We ran r2SCAN+rVV10 on a free-standing (101) film of 6 cation layers cut from polar orthorhombic (Pca21) HfO2 (polar axis c, with 1 × (OH⁻ added on the positive face and H⁺ added on the negative face) per 36 Å² cell) (remark: not checked against measurements) and found that its mid-film polar off-centering as a proportion of bulk, measured along the bulk off-centering direction is 112 %, its abs. IP polar displacement, cations vs. anions, film center is 0.222 Å and its polar displacement Δz (cation minus anion) in the central layers of the slab, toward the positive surface is 0.234 Å.
When an isolated slab with 5 metal-atom layers built from bulk ferroelectric Pca21 Hf$_{0.5}$Zr$_{0.5}$O$_2$ in the (111) orientation (polar axis: c, ordering: alternate Hf/Zr planes, positive face: F⁻ added, negative face: O → F, count on each face: 1 per 45 Å² cell) is calculated with r2SCAN+rVV10 (remark: not checked against measurements), the mid-film polar off-centering as a proportion of bulk, measured along the bulk off-centering direction is 103 %, the abs. IP polar displacement, cations vs. anions, film center is 0.240 Å and the polar displacement Δz (cation minus anion) in the central layers of the slab, toward the positive surface is 0.177 Å.
We ran r2SCAN+rVV10 on a free-standing (101) film of 8 cation layers cut from polar orthorhombic (Pca21) ZrO2 (polar axis c, with 1 × (O replaced by N on the positive face and O replaced by F on the negative face) per 37 Å² cell) (remark: not checked against measurements) and found that its mid-film polar off-centering as a proportion of bulk, measured along the bulk off-centering direction is 93 %, its abs. IP polar displacement, cations vs. anions, film center is 0.177 Å and its polar displacement Δz (cation minus anion) in the central layers of the slab, toward the positive surface is 0.205 Å.